When the ligand transfer F* + AlCl(CH3)2 → Cl* + AlF(CH3)2, which hands Cl to a top Al atom (originally bonded to 5 F; already with 1 Cl in place of as many F) on five-coordinate site of α-AlF3(01-12) (1.92 nm² cell) is calculated with ωB97M-V//r2SCAN+rVV10 (remark: r2SCAN+rVV10 missed its lab check on barriers; a lower path may exist; a more strongly bound state lies off this path; other bonds change too; the ligand ends on another atom; the products lie above the transition state; the saddle covers only part of the step; the saddle may be that of another motion), the overall barrier (largest rise from any state to a later one, desorption included) is 2.08 eV. When an In atom (neighbours O at 2.00, 2.06, 2.07 and 2.14 Å; nearest metal Zn at 3.34 Å; 2.29 Å from the defect) at an O vacancy (charge +2; the missing O was bonded to 1 In, 1 Ga and 1 Zn; nearest metals Zn at 1.8 Å, In at 2.3 Å, Ga at 2.5 Å, Ga at 3.5 Å and In at 4.0 Å) in low-density a-InGaZnO4 model with ρ = 5.24 g·cm⁻³ is calculated with LAK on r2SCAN geometries (remark: such values missed their lab check, which had only other elements; a learned potential made the glass; includes a lasting rearrangement of the glass; the sign means little, as η is near 1), the quadrupole coupling C_Q of ¹¹⁵In is -259 MHz and the field-gradient asymmetry η is 0.95. We ran TASK on r2SCAN geometries on heavily Al-doped diamond (Fd-3m, doping concentration 1.4 × 10²¹ cm⁻³, 0.781% of C lattice sites) (periodic array of neutral dopants, at the undoped r2SCAN lattice, no spin-orbit coupling) (remark: not checked against measurements; its carriers are neither clearly free nor bound; the valence band edge is ill-defined) and found that its shift on doping of the lowest level into which the valence band edge splits (minority spin) is -0.642 eV, its spectral weight of the lowest level into which the valence band edge splits (minority spin) is 35 %, its shift on doping of the second-lowest level into which the valence band edge splits (minority spin) is 0.455 eV and its spectral weight of the second-lowest level into which the valence band edge splits (minority spin) is 63 %. We ran ωB97X-D3(BJ) on the gas-phase abstraction Ti(CH3CH(CH3)O)4 + CH3 → Ti(CH3CH(CH2)O)(CH3CH(CH3)O)3 + CH4 and found that its C-H distance (reacting bond in the first reactant) is 1.10 Å, its C-H Mayer bond order (reacting bond in the first reactant) is 0.96, its Hirshfeld charge on the Ti in the first reactant is 0.60 e and its Hirshfeld charge on the C at the reaction site in the first reactant is -0.12 e.